DFT results

1. aqueous [Sb(OH)(H2O)4]²⁺, distorted square pyramidal, singlet: B3LYP-D4/C-PCM with no outer waters bond distance between antimony and the hydroxyl oxygen 1.979 Å, min. Sb–water bond length 2.337 Å, longest Sb–OH2 bond length 2.360 Å
2. [Sb(OH)₂(H₂O)₂]⁺ dissolved in water, seesaw geometry, singlet state: B3LYP-D4/C-PCM with no outer waters bond distance between antimony and the hydroxyl oxygen 1.998 Å, min. Sb–water bond length 2.350 Å, longest Sb–OH2 bond length 2.394 Å